Calculated properties

Task: estimate the DFT-r2SCAN result for a Ga atom (bonded to 4 O; 3.73 Å from the defect) at interstitial H (charge +1; as a hydroxyl; nearest metals Ga at 2.3 Å, Ga at 2.4 Å, Zn at 2.5 Å, Zn at 2.6 Å and Ga at 3.1 Å) in non-crystalline In–Ga–Zn oxide with [In]:[Ga]:[Zn] = 1:4:1 (remark: not checked against measurements; a learned potential made the glass; without the cell's charged background, about 0.2 eV higher per unit of positive charge; with the core hole its sign may differ).
Answer: initial-state contribution to the Ga 1s binding energy shift from the average over Ga atoms in the defect-free film 0.28 eV and initial-state Ga 1s core-level binding energy shift relative to the same atom in the defect-free structure 0.03 eV

Q: What does DFT-r2SCAN give for a Ga atom (bonded to 5 O; to 4 O without the defect; 3.49 Å from the defect) at interstitial H (charge +1; as a hydroxyl; nearest metals Zn at 2.3 Å, Zn at 2.4 Å, Ga at 2.4 Å, Ga at 2.5 Å and In at 3.0 Å) in non-crystalline In–Ga–Zn oxide with [In]:[Ga]:[Zn] = 2:3:1 (remark: not checked against measurements; a learned potential made the glass; without the cell's charged background, about 0.2 eV higher per unit of positive charge; with the core hole its sign may differ)?
A: The initial-state contribution to the Ga 1s binding energy shift from the average over Ga atoms in the defect-free film is -0.42 eV and the initial-state Ga 1s core-level binding energy shift relative to the same atom in the defect-free structure is 0.02 eV.

Task: estimate the DFT-r2SCAN result for a Ga atom (bonded to 5 O; 2.21 Å from the defect) at an O vacancy (charge 0; the missing O was bonded to 3 Ga; nearest metals Ga at 1.4 Å, Ga at 1.8 Å, Ga at 2.2 Å, Ga at 3.4 Å and Ga at 3.4 Å) in non-crystalline In-Ga oxide of metal composition In:Ga = 1:5 (remark: not checked against measurements; a learned potential made the glass; with the core hole its sign may differ).
Answer: initial-state contribution to the Ga 1s binding energy shift from the average over Ga atoms in the defect-free film 0.51 eV and initial-state Ga 1s core-level binding energy shift relative to the same atom in the defect-free structure 0.38 eV

Task: estimate the DFT-r2SCAN result for a Ga atom (bonded to 4 O; 3.24 Å from the defect) at interstitial H (charge -1; as H on metal; nearest metals Zn at 1.6 Å, Zn at 2.0 Å, Zn at 2.4 Å, Ga at 2.5 Å and Ga at 2.9 Å) in non-crystalline Ga-Zn oxide of metal composition Ga:Zn = 1:2 (remark: not checked against measurements; a learned potential made the glass; usually not the lowest form at this charge; includes a lasting rearrangement of the glass; without the cell's charged background, about 0.2 eV higher per unit of positive charge; with the core hole its sign may differ).
Answer: initial-state contribution to the Ga 1s binding energy shift from the average over Ga atoms in the defect-free film -0.07 eV and initial-state Ga 1s core-level binding energy shift relative to the same atom in the defect-free structure -0.36 eV

Q: What does DFT-r2SCAN give for a Ga atom (bonded to 5 O; 3.87 Å from the defect) at an O vacancy (charge +2; the missing O was bonded to 3 Ga and 1 Zn; nearest metals Zn at 2.3 Å, Ga at 2.4 Å, Ga at 2.5 Å, Ga at 2.6 Å and Ga at 3.2 Å) in non-crystalline Ga-Zn oxide of metal composition Ga:Zn = 5:1 (remark: not checked against measurements; a learned potential made the glass; includes a lasting rearrangement of the glass; without the cell's charged background, about 0.2 eV higher per unit of positive charge; with the core hole its sign may differ)?
A: The initial-state contribution to the Ga 1s binding energy shift from the average over Ga atoms in the defect-free film is -0.01 eV and the initial-state Ga 1s core-level binding energy shift relative to the same atom in the defect-free structure is 0.04 eV.

Task: estimate the DFT-r2SCAN result for a Ga atom (bonded to 4 O; 3.88 Å from the defect) (the lower in shift of 2 such) at an O vacancy holding two H (charge +2; as one H on metal and a hydroxyl; the missing O was bonded to 3 Ga; nearest metals Ga at 2.0 Å, Ga at 2.1 Å, Ga at 2.3 Å, Ga at 2.8 Å and Ga at 3.1 Å) in non-crystalline In-Ga oxide of metal composition In:Ga = 1:2 (remark: not checked against measurements; a learned potential made the glass; without the cell's charged background, about 0.2 eV higher per unit of positive charge; with the core hole its sign may differ).
Answer: initial-state contribution to the Ga 1s binding energy shift from the average over Ga atoms in the defect-free film -0.26 eV and initial-state Ga 1s core-level binding energy shift relative to the same atom in the defect-free structure 0.00 eV

Task: estimate the DFT-r2SCAN result for a Ga atom (bonded to 5 O; 2.58 Å from the defect) at interstitial H (charge -1; as a hydroxyl; nearest metals Ga at 2.4 Å, Ga at 2.6 Å, Ga at 2.8 Å, Ga at 2.9 Å and Ga at 3.1 Å) in non-crystalline Ga-Zn oxide of metal composition Ga:Zn = 2:1 (remark: not checked against measurements; a learned potential made the glass; metals trap two of the electrons; without the cell's charged background, about 0.2 eV higher per unit of positive charge; with the core hole its sign may differ).
Answer: initial-state contribution to the Ga 1s binding energy shift from the average over Ga atoms in the defect-free film 0.20 eV and initial-state Ga 1s core-level binding energy shift relative to the same atom in the defect-free structure 0.04 eV

Task: estimate the DFT-r2SCAN result for a Ga atom (bonded to 4 O; 3.42 Å from the defect) at an O vacancy holding two H (charge 0; as two H on metals; the missing O was bonded to 2 Ga and 1 Zn; nearest metals Ga at 1.8 Å, Ga at 2.1 Å, Zn at 2.1 Å, Ga at 3.5 Å and Zn at 3.7 Å) in non-crystalline Ga-Zn oxide of metal composition Ga:Zn = 1:1 (remark: not checked against measurements; a learned potential made the glass; with the core hole its sign may differ).
Answer: initial-state contribution to the Ga 1s binding energy shift from the average over Ga atoms in the defect-free film 0.18 eV and initial-state Ga 1s core-level binding energy shift relative to the same atom in the defect-free structure 0.09 eV